Calculated properties

Compound & Symmetry & System & Functional & Result \\
\hline
tetragonal Ge3C2 & #119 & at 4 GPa & rev-vdW-DF2 & density of states N(E) averaged over approximately E_F ± 0.2 eV 0.311 states/eV per atom \\
cubic LaAuO3 & #221 & - & PBEsol & density of states N(E) averaged over approximately E_F ± 0.2 eV 0.152 states/eV per atom \\
monoclinic PbSi7C2 & #8 & - & PBEsol & density of states N(E) averaged over approximately E_F ± 0.2 eV 0.077 states/eV per atom \\
tetragonal Hf2Pt2Co2ZnGa & #115 & +1.5% uniaxial strain along [110] & r2SCAN & density of states N(E) averaged over approximately E_F ± 0.2 eV 0.232 states/eV per atom; spin polarization near E_F 94.08 %; largest atomic spin magnetic moment 1.474 μ_B \\
orthorhombic Ba2Ga3Ge & #44 & - & LDA & density of states N(E) averaged over approximately E_F ± 0.2 eV 0.542 states/eV per atom \\
hexagonal TiTe2 & #194 & - & vdW-DF3-opt1 & density of states N(E) averaged over approximately E_F ± 0.2 eV 0.481 states/eV per atom; G_Hill 13.46 GPa; isotropic Young's modulus in the Voigt–Reuss–Hill (VRH) scheme 35.87 GPa; ΔE vs. 1T structure 121.5 meV/atom; Voigt-Reuss-Hill Poisson ratio ν_VRH 0.333 \\
Cu & Fm-3m & - & LDA & density of states N(E) averaged over approximately E_F ± 0.2 eV 0.287 states/eV per atom; average Fermi velocity 11.19 10⁵ m/s \\
rhombohedral V3Cr2 & #166 & - & LAK & density of states N(E) averaged over approximately E_F ± 0.2 eV 0.886 states/eV per atom \\
trigonal Al2B2N3As & #156 & - & HSE06 & density of states N(E) averaged over approximately E_F ± 0.2 eV 0.095 states/eV per atom \\
orthorhombic V3B4 & #71 & at 4 GPa & rSCAN & density of states N(E) averaged over approximately E_F ± 0.2 eV 0.382 states/eV per atom \\
cubic Fe6Ga2N & #225 & - & revTPSS & density of states N(E) averaged over approximately E_F ± 0.2 eV 1.015 states/eV per atom; spin polarization near E_F -14.17 %; largest atomic spin magnetic moment 1.989 μ_B \\
tetragonal MnCoAl2 & #123 & - & LDA+SOC & density of states N(E) averaged over approximately E_F ± 0.2 eV 0.703 states/eV per atom; largest atomic spin magnetic moment 1.434 μ_B; highest atom-resolved orbital moment m_L in absolute value 0.019 μ_B \\
tetragonal TaCoNi2 & #139 & - & r2SCAN & density of states N(E) averaged over approximately E_F ± 0.2 eV 1.190 states/eV per atom; average Fermi velocity 1.509 10⁵ m/s; E − E(Amm2) 55.64 meV/atom \\
hexagonal LaAu5 & #191 & on the lattice of PuAu5 & PBEsol & density of states N(E) averaged over approximately E_F ± 0.2 eV 0.507 states/eV per atom; G_Hill 38.10 GPa; isotropic Young's modulus in the Voigt–Reuss–Hill (VRH) scheme 105.1 GPa; single-crystal elastic constant C11 202.7 GPa; single-crystal elastic constant C12 114.6 GPa; single-crystal elastic constant C13 113.9 GPa \\
hexagonal Pt2Zn4InSi & #187 & on the lattice of Pt2Zn4AlSi & r2SCAN & density of states N(E) averaged over approximately E_F ± 0.2 eV 0.150 states/eV per atom \\
PtBi2 & C2/m & - & HSE06 & density of states N(E) averaged over approximately E_F ± 0.2 eV 0.302 states/eV per atom \\
monoclinic WCoRu3 & #8 & +1% uniaxial strain along [001] & PBEsol & density of states N(E) averaged over approximately E_F ± 0.2 eV 0.984 states/eV per atom; strain-induced change in total energy 1.241 meV/atom; uniaxial normal stress (compression negative) 3.163 GPa \\
cubic Tm3PbB & #221 & on the lattice of Tm3PbC & r2SCAN & density of states N(E) averaged over approximately E_F ± 0.2 eV 1.855 states/eV per atom; spin polarization near E_F -82.11 %; largest atomic spin magnetic moment 1.728 μ_B \\
tetragonal InS & #139 & - & PBEsol & density of states N(E) averaged over approximately E_F ± 0.2 eV 0.058 states/eV per atom \\
tetragonal NbRu5Al4 & #123 & at 1.5 GPa & PBEsol & density of states N(E) averaged over approximately E_F ± 0.2 eV 0.617 states/eV per atom \\
trigonal AgLaPt2Al2 & #164 & - & LAK & density of states N(E) averaged over approximately E_F ± 0.2 eV 0.506 states/eV per atom \\
CrV3P4 & Pm & - & HSEsol & density of states N(E) averaged over approximately E_F ± 0.2 eV 0.361 states/eV per atom \\
cubic WPt7 & #225 & - & rVV10 & density of states N(E) averaged over approximately E_F ± 0.2 eV 1.352 states/eV per atom \\
Ti3Pd5 & P4/mmm & -2.4% uniaxial strain along [100] & r2SCAN & density of states N(E) averaged over approximately E_F ± 0.2 eV 0.660 states/eV per atom; strain-induced change in total energy 1.622 meV/atom; uniaxial normal stress (compression negative) -1.088 GPa \\